Relaxed structures from a DFT study of (CH3)3CNH2 adsorbed on Ru(0001) precovered with 0.6 cymene per nm²

They can include metastable forms and reference structures, such as a clean host or a free molecule. Learned potentials proposed many of the starting structures, and made any amorphous part.

A slab (C14H25NRu100), relaxed in rev-vdW-DF2 with the first 50 atoms held:
140
Lattice="13.5531 0 0 -6.7765 11.7373 0 0 0 25" pbc="T T F"
Ru 0 1.565 6
Ru 2.711 1.565 6
Ru 5.421 1.565 6
Ru 8.132 1.565 6
Ru 10.842 1.565 6
Ru -1.355 3.912 6
Ru 1.355 3.912 6
Ru 4.066 3.912 6
Ru 6.777 3.912 6
Ru 9.487 3.912 6
Ru -2.711 6.26 6
Ru 0 6.26 6
Ru 2.711 6.26 6
Ru 5.421 6.26 6
Ru 8.132 6.26 6
Ru -4.066 8.607 6
Ru -1.355 8.607 6
Ru 1.355 8.607 6
Ru 4.066 8.607 6
Ru 6.776 8.607 6
Ru -5.421 10.955 6
Ru -2.711 10.955 6
Ru 0 10.955 6
Ru 2.711 10.955 6
Ru 5.421 10.955 6
Ru 1.355 0.782 8.138
Ru 4.066 0.782 8.138
Ru 6.777 0.782 8.138
Ru 9.487 0.782 8.138
Ru 12.198 0.782 8.138
Ru 0 3.13 8.138
Ru 2.711 3.13 8.138
Ru 5.421 3.13 8.138
Ru 8.132 3.13 8.138
Ru 10.843 3.13 8.138
Ru -1.355 5.477 8.138
Ru 1.355 5.477 8.138
Ru 4.066 5.477 8.138
Ru 6.777 5.477 8.138
Ru 9.487 5.477 8.138
Ru -2.711 7.825 8.138
Ru 0 7.825 8.138
Ru 2.711 7.825 8.138
Ru 5.421 7.825 8.138
Ru 8.132 7.825 8.138
Ru -4.066 10.172 8.138
Ru -1.355 10.172 8.138
Ru 1.355 10.172 8.138
Ru 4.066 10.172 8.138
Ru 6.777 10.172 8.138
Ru 0.003 1.57 10.265
Ru 2.711 1.562 10.272
Ru 5.418 1.567 10.265
Ru 8.136 1.57 10.277
Ru 10.84 1.573 10.281
Ru -1.351 3.913 10.274
Ru 1.355 3.91 10.279
Ru 4.069 3.909 10.28
Ru 6.782 3.913 10.277
Ru 9.486 3.91 10.253
Ru -2.709 6.26 10.274
Ru 0.006 6.263 10.282
Ru 2.712 6.26 10.28
Ru 5.418 6.261 10.275
Ru 8.131 6.257 10.274
Ru -4.064 8.611 10.265
Ru -1.359 8.609 10.278
Ru 1.359 8.608 10.28
Ru 4.064 8.607 10.28
Ru 6.778 8.611 10.275
Ru -5.419 10.957 10.271
Ru -2.715 10.957 10.269
Ru -0.001 10.953 10.275
Ru 2.711 10.956 10.275
Ru 5.423 10.957 10.278
Ru 6.745 0.747 12.332
Ru 1.353 0.784 12.342
Ru 4.054 0.779 12.335
Ru 12.222 0.762 12.334
Ru 0.036 3.108 12.333
Ru 2.708 3.123 12.339
Ru 5.377 3.126 12.339
Ru 1.362 5.449 12.333
Ru -1.309 5.503 12.344
Ru 4.085 5.452 12.328
Ru -0.023 7.844 12.331
Ru 5.459 7.828 12.327
Ru -2.712 7.861 12.329
Ru 8.126 7.863 12.331
Ru -4.062 10.17 12.342
Ru -1.364 10.166 12.333
Ru 1.344 10.192 12.325
Ru 4.086 10.204 12.328
Ru 6.779 10.173 12.341
Ru 9.489 0.734 12.351
Ru 8.089 3.086 12.44
Ru 10.869 3.122 12.389
Ru 6.732 5.51 12.358
Ru 9.494 5.503 12.356
Ru 2.709 7.822 12.414
C 8.155 4.623 14.362
C 9.173 2.401 14.464
C 9.459 5.257 14.498
H 6.803 0.652 14.575
C 10.497 2.999 14.555
C 7.975 3.198 14.58
C 10.63 4.419 14.611
H 7.287 5.265 14.604
H -1.294 5.894 14.561
N 2.969 7.949 14.632
H 9.11 1.337 14.738
H 5.84 3.051 14.744
H 1.425 5.664 14.74
H 3.909 7.537 14.729
H 3.105 8.965 14.744
H 0.221 7.881 14.778
H 9.5 6.256 14.942
H 11.304 2.385 14.965
H -0.849 4.286 15.229
C -1.661 5.021 15.16
C 6.733 2.729 15.335
C 6.655 1.22 15.522
H 2.948 5.438 15.633
C 1.97 5.944 15.664
C 0.758 8.147 15.709
H 0.857 9.244 15.725
C 2.117 7.457 15.771
H 5.665 0.927 15.902
H 7.422 0.86 16.229
H -1.859 5.444 16.163
H 1.399 5.554 16.521
H 6.592 4.518 16.609
H 0.134 7.838 16.561
C 6.646 3.424 16.705
H 3.829 7.348 17.126
C 2.837 7.825 17.077
H 5.75 3.085 17.247
H 2.974 8.915 17.157
H 7.529 3.179 17.318
H 2.254 7.49 17.947

A slab (C14H25NRu100), relaxed in rev-vdW-DF2 with the first 50 atoms held:
140
Lattice="13.5531 0 0 -6.7765 11.7373 0 0 0 25" pbc="T T F"
Ru 0 1.565 6
Ru 2.711 1.565 6
Ru 5.421 1.565 6
Ru 8.132 1.565 6
Ru 10.842 1.565 6
Ru -1.355 3.912 6
Ru 1.355 3.912 6
Ru 4.066 3.912 6
Ru 6.777 3.912 6
Ru 9.487 3.912 6
Ru -2.711 6.26 6
Ru 0 6.26 6
Ru 2.711 6.26 6
Ru 5.421 6.26 6
Ru 8.132 6.26 6
Ru -4.066 8.607 6
Ru -1.355 8.607 6
Ru 1.355 8.607 6
Ru 4.066 8.607 6
Ru 6.776 8.607 6
Ru -5.421 10.955 6
Ru -2.711 10.955 6
Ru 0 10.955 6
Ru 2.711 10.955 6
Ru 5.421 10.955 6
Ru 1.355 0.782 8.138
Ru 4.066 0.782 8.138
Ru 6.777 0.782 8.138
Ru 9.487 0.782 8.138
Ru 12.198 0.782 8.138
Ru 0 3.13 8.138
Ru 2.711 3.13 8.138
Ru 5.421 3.13 8.138
Ru 8.132 3.13 8.138
Ru 10.843 3.13 8.138
Ru -1.355 5.477 8.138
Ru 1.355 5.477 8.138
Ru 4.066 5.477 8.138
Ru 6.777 5.477 8.138
Ru 9.487 5.477 8.138
Ru -2.711 7.825 8.138
Ru 0 7.825 8.138
Ru 2.711 7.825 8.138
Ru 5.421 7.825 8.138
Ru 8.132 7.825 8.138
Ru -4.066 10.172 8.138
Ru -1.355 10.172 8.138
Ru 1.355 10.172 8.138
Ru 4.066 10.172 8.138
Ru 6.777 10.172 8.138
Ru -5.424 10.957 10.248
Ru 0.001 1.569 10.276
Ru 2.71 1.56 10.277
Ru 5.419 1.565 10.282
Ru 8.129 1.567 10.275
Ru 10.836 1.57 10.283
Ru -1.358 3.913 10.271
Ru 1.348 3.913 10.272
Ru 4.066 3.913 10.275
Ru 6.776 3.911 10.274
Ru 9.486 3.914 10.275
Ru -2.711 6.262 10.277
Ru 0.001 6.262 10.27
Ru 2.709 6.263 10.279
Ru 5.416 6.261 10.268
Ru 8.132 6.26 10.284
Ru -4.07 8.609 10.275
Ru -1.359 8.607 10.267
Ru 1.357 8.604 10.277
Ru 4.057 8.608 10.274
Ru 6.779 8.61 10.277
Ru -2.714 10.958 10.274
Ru -0.001 10.954 10.277
Ru 2.708 10.951 10.265
Ru 5.417 10.951 10.281
Ru 6.782 0.773 12.343
Ru 9.469 0.775 12.339
Ru 5.413 3.133 12.341
Ru 8.131 3.13 12.34
Ru -0.003 3.174 12.329
Ru 2.722 3.162 12.327
Ru 10.832 3.151 12.336
Ru -1.361 5.471 12.341
Ru 1.346 5.452 12.336
Ru 4.09 5.457 12.329
Ru 6.769 5.485 12.341
Ru 9.495 5.481 12.342
Ru -2.682 7.79 12.33
Ru -0.023 7.827 12.332
Ru 5.422 7.802 12.321
Ru -1.314 10.164 12.324
Ru 1.353 10.2 12.332
Ru 4.04 10.174 12.323
Ru 1.359 0.822 12.37
Ru 4.112 0.804 12.359
Ru 12.151 0.807 12.356
Ru 2.697 7.816 12.421
Ru 8.13 7.773 12.353
Ru -4.021 10.147 12.413
Ru 6.751 10.158 12.366
H 11.845 1.002 14.24
C -5.305 9.521 14.421
C -4.04 11.61 14.404
C 1.508 0.636 14.537
C 6.999 10.258 14.524
C -4.023 10.171 14.554
C -6.533 11.699 14.623
H 3.667 0.406 14.671
H 1.286 5.615 14.727
N 2.884 7.89 14.65
H 8.204 8.453 14.695
H 3.818 7.468 14.756
H 0.118 7.812 14.761
H 3.016 8.904 14.772
H 1.603 1.646 14.934
H 6.155 9.715 14.949
H -2.841 8.422 15.042
H -1.923 9.952 15.025
C 12.561 0.711 15.103
H -0.161 2.742 15.07
C -2.895 9.498 15.289
H 4.451 10.745 15.424
H 2.818 5.365 15.61
C 1.846 5.88 15.647
C 0.654 8.092 15.689
H 0.762 9.188 15.696
C -0.691 2.06 15.758
C 2.006 7.391 15.768
H 11.918 2.555 16.027
C 4.861 11.6 15.984
H 10.784 0.472 16.314
H -3.036 9.595 16.382
H 1.269 5.49 16.5
H 0.021 7.792 16.538
H -0.086 1.93 16.67
H 5.396 11.226 16.872
H 3.695 7.256 17.149
C 2.709 7.743 17.089
H 2.85 8.832 17.181
H 2.11 7.404 17.947

A slab (C14H25NRu100), relaxed in rev-vdW-DF2 with the first 50 atoms held:
140
Lattice="13.5531 0 0 -6.7765 11.7373 0 0 0 25" pbc="T T F"
Ru 0 1.565 6
Ru 2.711 1.565 6
Ru 5.421 1.565 6
Ru 8.132 1.565 6
Ru 10.842 1.565 6
Ru -1.355 3.912 6
Ru 1.355 3.912 6
Ru 4.066 3.912 6
Ru 6.777 3.912 6
Ru 9.487 3.912 6
Ru -2.711 6.26 6
Ru 0 6.26 6
Ru 2.711 6.26 6
Ru 5.421 6.26 6
Ru 8.132 6.26 6
Ru -4.066 8.607 6
Ru -1.355 8.607 6
Ru 1.355 8.607 6
Ru 4.066 8.607 6
Ru 6.776 8.607 6
Ru -5.421 10.955 6
Ru -2.711 10.955 6
Ru 0 10.955 6
Ru 2.711 10.955 6
Ru 5.421 10.955 6
Ru 1.355 0.782 8.138
Ru 4.066 0.782 8.138
Ru 6.777 0.782 8.138
Ru 9.487 0.782 8.138
Ru 12.198 0.782 8.138
Ru 0 3.13 8.138
Ru 2.711 3.13 8.138
Ru 5.421 3.13 8.138
Ru 8.132 3.13 8.138
Ru 10.843 3.13 8.138
Ru -1.355 5.477 8.138
Ru 1.355 5.477 8.138
Ru 4.066 5.477 8.138
Ru 6.777 5.477 8.138
Ru 9.487 5.477 8.138
Ru -2.711 7.825 8.138
Ru 0 7.825 8.138
Ru 2.711 7.825 8.138
Ru 5.421 7.825 8.138
Ru 8.132 7.825 8.138
Ru -4.066 10.172 8.138
Ru -1.355 10.172 8.138
Ru 1.355 10.172 8.138
Ru 4.066 10.172 8.138
Ru 6.777 10.172 8.138
Ru -5.424 10.957 10.248
Ru 0.001 1.57 10.275
Ru 2.71 1.56 10.278
Ru 5.419 1.565 10.282
Ru 8.129 1.567 10.275
Ru 10.836 1.57 10.283
Ru -1.358 3.913 10.271
Ru 1.349 3.913 10.272
Ru 4.066 3.913 10.275
Ru 6.776 3.911 10.274
Ru 9.486 3.915 10.275
Ru -2.711 6.263 10.277
Ru 0.001 6.262 10.27
Ru 2.709 6.263 10.28
Ru 5.416 6.261 10.268
Ru 8.132 6.26 10.284
Ru -4.07 8.61 10.275
Ru -1.359 8.607 10.267
Ru 1.357 8.604 10.277
Ru 4.058 8.608 10.274
Ru 6.779 8.61 10.276
Ru -2.714 10.958 10.274
Ru 0 10.955 10.277
Ru 2.708 10.951 10.265
Ru 5.417 10.952 10.281
Ru 6.782 0.774 12.343
Ru 9.47 0.775 12.339
Ru 5.413 3.133 12.341
Ru 8.131 3.13 12.34
Ru -0.002 3.175 12.329
Ru 2.722 3.163 12.328
Ru 10.831 3.151 12.336
Ru -1.361 5.472 12.341
Ru 1.347 5.453 12.335
Ru 4.09 5.458 12.33
Ru 6.769 5.485 12.341
Ru 9.495 5.482 12.342
Ru -2.682 7.79 12.33
Ru -0.023 7.826 12.333
Ru 5.423 7.803 12.321
Ru -1.313 10.164 12.323
Ru 1.353 10.201 12.332
Ru 4.041 10.176 12.322
Ru 1.359 0.823 12.372
Ru 4.112 0.803 12.359
Ru 12.151 0.808 12.355
Ru 2.697 7.817 12.421
Ru 8.129 7.774 12.353
Ru -4.019 10.148 12.414
Ru 6.752 10.16 12.365
H 11.854 0.996 14.25
C -5.314 9.527 14.421
C -4.021 11.599 14.406
C 1.537 0.641 14.54
C 7 10.28 14.522
N 2.885 7.917 14.649
C -4.023 10.161 14.555
C -6.512 11.723 14.623
H 3.693 0.383 14.673
H 8.182 8.46 14.694
H 1.324 5.626 14.757
H 3.82 7.498 14.762
H 0.116 7.802 14.751
H 3.015 8.933 14.757
H 1.646 1.651 14.934
H 6.149 9.75 14.949
H -0.119 2.773 14.993
H -2.862 8.396 15.035
H -1.927 9.916 15.028
C 12.592 0.749 15.106
C -2.904 9.47 15.288
H 4.49 10.793 15.525
C -0.651 2.119 15.707
H 2.846 5.413 15.665
C 1.866 5.916 15.679
C 0.647 8.113 15.673
H 0.742 9.21 15.653
C 2.007 7.431 15.772
H 11.963 2.63 15.962
C 4.92 11.665 16.042
H 10.856 0.549 16.383
H -3.045 9.563 16.382
H 1.285 5.536 16.533
H 0.016 7.827 16.528
H -0.042 2.022 16.621
H 5.485 11.317 16.922
C 2.698 7.819 17.089
H 3.692 7.349 17.163
H 2.822 8.911 17.16
H 2.1 7.488 17.95

A slab (C14H25NRu100), relaxed in rev-vdW-DF2 with the first 50 atoms held:
140
Lattice="13.5531 0 0 -6.7765 11.7373 0 0 0 25" pbc="T T F"
Ru 0 1.565 6
Ru 2.711 1.565 6
Ru 5.421 1.565 6
Ru 8.132 1.565 6
Ru 10.842 1.565 6
Ru -1.355 3.912 6
Ru 1.355 3.912 6
Ru 4.066 3.912 6
Ru 6.777 3.912 6
Ru 9.487 3.912 6
Ru -2.711 6.26 6
Ru 0 6.26 6
Ru 2.711 6.26 6
Ru 5.421 6.26 6
Ru 8.132 6.26 6
Ru -4.066 8.607 6
Ru -1.355 8.607 6
Ru 1.355 8.607 6
Ru 4.066 8.607 6
Ru 6.776 8.607 6
Ru -5.421 10.955 6
Ru -2.711 10.955 6
Ru 0 10.955 6
Ru 2.711 10.955 6
Ru 5.421 10.955 6
Ru 1.355 0.782 8.138
Ru 4.066 0.782 8.138
Ru 6.777 0.782 8.138
Ru 9.487 0.782 8.138
Ru 12.198 0.782 8.138
Ru 0 3.13 8.138
Ru 2.711 3.13 8.138
Ru 5.421 3.13 8.138
Ru 8.132 3.13 8.138
Ru 10.843 3.13 8.138
Ru -1.355 5.477 8.138
Ru 1.355 5.477 8.138
Ru 4.066 5.477 8.138
Ru 6.777 5.477 8.138
Ru 9.487 5.477 8.138
Ru -2.711 7.825 8.138
Ru 0 7.825 8.138
Ru 2.711 7.825 8.138
Ru 5.421 7.825 8.138
Ru 8.132 7.825 8.138
Ru -4.066 10.172 8.138
Ru -1.355 10.172 8.138
Ru 1.355 10.172 8.138
Ru 4.066 10.172 8.138
Ru 6.777 10.172 8.138
Ru 0.003 1.567 10.279
Ru 2.713 1.559 10.282
Ru 5.42 1.561 10.282
Ru 8.135 1.564 10.285
Ru 10.839 1.568 10.265
Ru -1.361 3.915 10.268
Ru 1.352 3.914 10.275
Ru 4.066 3.905 10.272
Ru 6.778 3.912 10.276
Ru 9.492 3.914 10.27
Ru -2.711 6.259 10.274
Ru -0.003 6.259 10.264
Ru 2.712 6.259 10.275
Ru 5.421 6.256 10.275
Ru 8.13 6.258 10.265
Ru -4.068 8.604 10.281
Ru -1.356 8.604 10.279
Ru 1.358 8.609 10.273
Ru 4.067 8.61 10.253
Ru 6.768 8.605 10.281
Ru 2.712 10.95 10.276
Ru -5.422 10.953 10.276
Ru -2.712 10.952 10.278
Ru -0.003 10.956 10.276
Ru 5.419 10.95 10.277
Ru 1.33 0.795 12.328
Ru 6.81 0.791 12.331
Ru 9.47 0.823 12.339
Ru 12.211 0.829 12.332
Ru 0.008 3.14 12.337
Ru 2.682 3.147 12.323
Ru 5.45 3.145 12.324
Ru 8.13 3.136 12.343
Ru 10.839 3.144 12.335
Ru 4.068 5.415 12.345
Ru -1.351 5.477 12.342
Ru 1.325 5.459 12.329
Ru 6.811 5.454 12.333
Ru 9.483 5.48 12.342
Ru -2.711 7.815 12.341
Ru -0.035 7.811 12.331
Ru 8.161 7.815 12.335
Ru -4.085 10.146 12.333
Ru -1.339 10.145 12.334
Ru 6.812 10.194 12.347
Ru 4.067 0.773 12.414
Ru 2.692 7.806 12.357
Ru 5.441 7.806 12.39
Ru 1.312 10.193 12.353
Ru 4.083 10.232 12.442
C 2.783 9.403 14.362
C 2.888 7.958 14.501
C 5.216 9.636 14.463
H 12.318 0.825 14.579
N 4.097 1.046 14.637
H 3.707 5.224 14.625
C 4.2 7.364 14.619
C 5.361 8.19 14.557
H 1.792 9.835 14.602
C 3.926 10.275 14.58
H 9.759 0.457 14.746
H 4.946 1.624 14.732
H 3.306 1.699 14.744
H 6.104 10.225 14.738
H -1.554 10.256 14.778
H -4.051 10.383 14.803
H 2.042 7.423 14.944
H 6.297 7.801 14.968
H 5.347 5.628 15.23
C 4.308 5.978 15.19
C 3.709 11.583 15.337
C 11.752 0.669 15.526
C -1.504 10.884 15.689
C -4.014 11.009 15.716
H -0.563 11.456 15.655
H -4.894 11.673 15.702
C 4.061 0.068 15.781
H 11.51 1.672 15.905
H 12.447 0.184 16.233
H 3.882 5.97 16.211
H -1.476 10.205 16.556
H -4.091 10.337 16.584
H 2.092 10.802 16.609
C 3.063 11.307 16.707
C 4.116 0.885 17.082
H 5.042 1.481 17.131
H 9.678 0.515 17.247
H 3.257 1.57 17.151
H 3.72 10.669 17.32
H 4.093 0.219 17.957
